formula & symmetry & functional & result \\
\hline
InPPt$_4$ & P4/mmm, #123 & HSE06 hybrid DFT & computed band gap 0.0 eV \\
ScNi2P2 & P4/nmm & r2SCAN meta-GGA & average QTAIM atomic volume of Sc 10.8 Å^3; average QTAIM atomic volume of Ni 11.7 Å^3; average QTAIM atomic volume of P 16.0 Å^3 \\
Al$_{12}$Co$_7$ & P-1, #2 & r2SCAN meta-GGA & average QTAIM atomic volume of Co 22.5 Å^3; average QTAIM atomic volume of Al 7.2 Å^3 \\
CuMnO$_4$V & Cmcm, #63 & r2SCAN+U & mean atoms-in-molecules (AIM) charge on Cu 0.82 e; mean atoms-in-molecules (AIM) charge on Mn 1.62 e; mean atoms-in-molecules (AIM) charge on V 2.22 e; mean atoms-in-molecules (AIM) charge on O -1.16 e \\
P$_2$RbS$_7$V & C2, #5 & r2SCAN+rVV10 shifted to the HSE06 gap & computed absorption edge offset above E$_g$ 0.05 eV; direct absorption edge (α = 10 μm⁻¹) 3.54 eV; direct optical absorption coefficient α at λ = 589 nm 0.00 per μm; ideal solar cell efficiency for a 0.5 μm thick absorber with direct absorption only 7.1 % \\
As$_4$NiPd$_3$Ti$_2$Zr & Pm, #6 & r2SCAN meta-GGA & EFG V$_{zz}$ (Zr) -3.66 ×10²¹ V/m²; η$_Q$(Zr) 0.02; Zr NQCC (absolute value) 15.6 MHz; highest Zr NQR frequency 4.67 MHz; EFG V$_{zz}$ (Ni) 3.76 ×10²¹ V/m²; η$_Q$(Ni) 0.18 \\
MgIn9Bi2 & P4/mmm & r2SCAN meta-GGA & real part of the dielectric constant at a wavelength of 633 nm -36; imaginary permittivity ε″ at 633 nm 23 \\
Pd$_4$Pt$_5$Sn$_4$ & I4/m, #87 & r2SCAN meta-GGA & 5p-projected electron count per Sn site in the occupied bands 2.5; barycentre of the filled part of the Sn 5p band referenced to the Fermi energy -4.57 eV \\
ClK$_2$NaO & Amm2, #38 & r2SCAN meta-GGA & electronic band gap at the r2SCAN level without SOC 1.85 eV \\
Ti10Sb7 & P-31m & r2SCAN meta-GGA & intraband plasma frequency 1.85 eV; square root of the mean-square Fermi velocity 1.83 ×10⁵ m/s; ρ$_0$ × λ 29.4 ×10⁻¹⁶ Ω m²; smallest intraband plasma frequency 1.81 eV; maximum plasma frequency 1.94 eV; ρλ product along the best axis 29.1 ×10⁻¹⁶ Ω m² \\
AlLa$_2$Ru$_2$ & Immm, #71 & r2SCAN meta-GGA & formation enthalpy -0.4 eV atom⁻¹ \\
YFeGa3 & Pm-3m & r2SCAN meta-GGA & largest local spin moment inside an integration sphere 2.49 Bohr magnetons \\